reaction cyclo[C(CCH)CHCHCHCHCH]* → cyclo[C(CCH)CCHCHCHCH]* + H* on Mo(110) precovered with 10.7 O per nm², 1.12 nm² surface supercell; r2SCAN+rVV10//rev-vdW-DF2 (remark: the same calculation in rev-vdW-DF2 missed its lab check on clean surfaces' barriers; the layer rearranges into a higher form than its reference, and a lower one may exist; the layer rearranges into a lower form than its reference; the layer has a lower arrangement that the search missed); reverse activation energy relative to the separately adsorbed products 1.14 eV